Calculated properties

With BLYP, we obtain for the point defect Y_Bi in tetragonal zircon bismuth vanadate (substitution level 1/6) (remark: doubtful: it includes the strain energy of another functional's geometry) a substitution energy of -6.71 eV.
With LDA, we obtain for the point defect Sr_Ba (site 1 of 2) in Ba3W2O9 in R-3m, rhombohedral (substitution level 1/12) (remark: doubtful: it includes the strain energy of another functional's geometry) a substitution energy of -0.03 eV.
Calculations on the point defect Zn_Ni in Na2NiH4 in I4/mmm, tetragonal (substitution level 1/9) with HSE06 (remark: doubtful: it includes the strain energy of another functional's geometry) yield a substitution energy of 0.72 eV.
With HSE06, we obtain for the point defect Se_P in LaNiP in P6_3/mmc, hexagonal (substitution level 1/12) a substitution energy of -0.20 eV.
Calculations on the point defect In_Ir (site 2 of 2) in Zr2CrIr2CuAl2 in P-4m2, tetragonal (substitution level 1/8) with r2SCAN yield a substitution energy of 3.31 eV.
With LDA, we obtain for Au substituting for Pd in Ti6PdIn in Pm-3 (1 in 4) (remark: doubtful: it includes the strain energy of another functional's geometry) a substitution energy of -0.30 eV.
With OFR2, we obtain for the point defect W_Sc in ScPd5Al4 in P4/mmm, tetragonal (substitution level 1/4) (remark: doubtful: it includes the strain energy of another functional's geometry) a substitution energy of 2.95 eV.
With PET-OMat-S (machine-learned potential), we obtain for Ni substituting for Au in purple plague (AuAl2) in Fm-3m (1 in 8) a substitution energy of -0.17 eV.
Calculations on the point defect Zn_Cu in SrCuAs in P6_3/mmc, hexagonal (substitution level 1/8) with LDA (remark: doubtful: it includes the strain energy of another functional's geometry) yield a substitution energy of 0.33 eV.
With PBEsol, we obtain for the point defect Pb_Ga (site 4 of 6) in a sheet of Ga3SeS2 (substitution level 1/18) a substitution energy of 2.01 eV.
With r²SCAN+rVV10, we obtain for the point defect I_Te (5-fold site) in Ba2SnTe3 in P-1, triclinic (substitution level 1/18) (remark: doubtful: it includes the strain energy of another functional's geometry) a substitution energy of 0.11 eV.
Calculations on the point defect Si_Ga in Ga2AlAs3 in I-4m2, tetragonal (-1.2% biaxial strain in the (001) plane, 1/10 doping) with SevenNet-0 (machine-learned potential) yield a substitution energy of 0.65 eV.